First-principles data

[DFT (PBEsol)] Mn₂CoSi in #139 (remark: doubtful): calculated density = 7.592 g/cm³, average nearest-neighbour interatomic distance = 2.389 Å, lattice parameter a = 3.922 Å, lattice constant c = 11.20 Å, mean bond length between the Co site and its 8 nearest neighbours = 2.402 Å
[DFT (r2SCAN)] BaCu2InS4 in I-42m: calculated density = 4.727 g/cm³, average nearest-neighbour interatomic distance = 2.501 Å, lattice parameter a = 6.543 Å, lattice constant c = 8.329 Å, mean bond length between the In site and its 4 nearest neighbours = 2.480 Å